Computed values

dissociation of adsorbed TaBr into adsorbed Ta and Br on Al-terminated Al<sub>3</sub>Ta(110) | rev-vdW-DF2 | Ta–Br distance in the transition state, breaking bond: 4.62 Å | magnitude of the TS imaginary frequency with the slab atoms held fixed: 12 1/cm | transition-state net Bader charge of the adsorbate: -1.18 e | zero-point energy contribution to the forward activation barrier: -0.01 eV